Q: What does HSE give for Sc4Ga2N (I4/mmm) (on the lattice of Y4Ga2N)?
A: The calculated energy gap is 0.00 eV.

Q: What does CHGNet 0.3.0 (machine-learned potential) give for NaLa2TaO6 (P21/c) (+0.75% shear strain between [010] and [100])?
A: The minimum optical phonon frequency ω_min at the Γ point (imaginary modes negative) is 46.48 cm-1.